DFT results

At the r2SCAN level, Ta3Mn3C [I41md, #109] shows an electrons per atom (filled shells, Ta 5d) of 4.0, a band centre from the Fermi level (filled shells, Ta 5d) of -2.60 eV, an electrons per atom (filled shells, Mn 3d) of 5.7, a band centre from the Fermi level (filled shells, Mn 3d) of -2.71 eV, an electrons per atom (filled shells, C 2p) of 3.3 and a band centre from the Fermi level (filled shells, C 2p) of -4.54 eV.